First-principles data

crystal, space group, system, functional, remark, result
4H-SiC, P63mc, "P on C's site next to vanadium (V, which isn't a vacancy) on Si's site, 4H polytype, charge 0, C3v symmetry", RPBE at r²SCAN's lattice, -, "interatomic distance d_P–Si from the defect P, averaged over 3 adjacent Si atoms 2.160 Å"
zinc-blende SiGe, F-43m, "P on Ge's site next to a vacancy of Si, an ordered alloy, charge -1, C3v symmetry", HSE06 at r²SCAN's lattice, the ground state's spin is unsure; another spin is lower in r2SCAN, average distance between the defect P and its 3 neighbouring Si atoms in a supercell of 64 lattice sites sampled at a single k-point 2.304 Å